## decomposition of adsorbed cyclo[CH2CH2CH2CHCHCH] to adsorbed 1,3-cyclohexadiene and adsorbed H on Rh(100), chd: 1,3-cyclohexadiene
rev-vdW-DF2 results
C-H distance in the transition state (breaking bond): 1.43 Å
magnitude of the transition state's imaginary frequency (rigid slab): 653 cm-1
net Bader charge on the adsorbate in the transition state: -0.08 e
zero-point correction to the forward barrier: -0.14 eV

## Hf1 N1 (Fm-3m, #225), Y solute, rich limits set by the pure elements or spontaneous vacancies, ignoring other compounds
RPBE on r2SCAN geometries results
remark: the same calculation in r2SCAN missed its lab check
equilibrium activation energy of diffusion by Hf vacancies, from its most stable site (Hf-rich): 5.09 eV
equilibrium activation energy of diffusion by Hf vacancies, from its most stable site (N-rich): 4.32 eV

## the aqueous cleavage of the Si-C bond of SiF3-C6H5 (a cluster model of a low-k film, as made or after a plasma) by HF2⁻, 3 further explicit waters, etchant at 1 mol/L, associative path
ωB97M-V/SMD//B3LYP-D4 results
remark: this method missed its lab check
Gibbs energy barrier at 25 °C (largest rise from the reactants or any minimum reached first): 85.6 kJ/mol
log10 of the Eyring rate per bond in s⁻¹ (25 °C, 1 mol/L of etchant): -2.2
log10 of the second-order Eyring rate constant per bond in L mol⁻¹ s⁻¹ (25 °C, dilute limit): 0.0

## Ir interstitial in a-GeO2, charge +1, Fermi level at mid-gap, mean over cells' lowest sites
HSE06 on r2SCAN geometries results
remark: not checked against measurements; a learned potential made the glass
solution energy (against a free Ir atom): -4.05 eV

## MgZnO2 (Pmc21) with Zr on 12.5% of the Mg sites (2.6×10²¹ cm⁻³), ordered alloy, periodic array of neutral dopants, at the undoped r2SCAN lattice, site symmetry m, no spin-orbit coupling
LAK on r2SCAN geometries results
remark: not checked against measurements; the host is distorted throughout the cell; another form is close in energy, and other methods may prefer it; the conduction band edge is ill-defined
shift on doping of the lowest level into which the conduction band edge splits: -0.628 eV
spectral weight of the lowest level into which the conduction band edge splits: 73 %
shift on doping of the second-lowest level into which the conduction band edge splits: 1.379 eV
spectral weight of the second-lowest level into which the conduction band edge splits: 20 %

## w-AlN, Ca-Mg pair (Ca_Al–Mg_Al), charge 0, spin 1, about Cs symmetry, nucleus: N with 2 Al at 1.87 Å, 1 Mg at 2.06 Å and 1 Ca at 2.25 Å, 3.77 Å from the atom with the most spin
HSE06 results
remark: the ground state is unsure
isotropic ¹⁴N hyperfine coupling a: 9.93 MHz
axial ¹⁴N hyperfine coupling b (A∥ = a + 2b): 17.4 MHz
quadrupole coupling eQVzz/h of ¹⁴N: 5.63 MHz
field-gradient asymmetry η: 0.19
net spin on the atom (in its Voronoi cell): 0.747 electrons
net s spin on the atom (in its PAW sphere): 0.017 electrons

## splitting of Ni(CO)4* into Ni(CO)3* and CO* on the silicon-terminated (111) face of NiSi2 already carrying 15.6 adsorbed nickel atoms per square nanometer, 1.15 nm² cell
RPBE//rev-vdW-DF2 results
remark: an adsorbed state may be short-lived; it may split as it lands; the saddle is mainly another motion than the bond's breaking
activation barrier from the adsorbed reactant: 0.15 eV

## InAl7N8 (Cm), Pd on In's site, an ordered alloy, with the pure elements as reservoirs
r2SCAN with HSE06 band edges results
remark: not checked against measurements
formation energy with Fermi level in mid gap: 3.63 eV
most stable charge with Fermi level in mid gap: 0.00 e